DFT results

- Ti3Co3Ge2Si in P-6, no. 174: r2SCAN meta-GGA energy of formation -0.61 eV/atom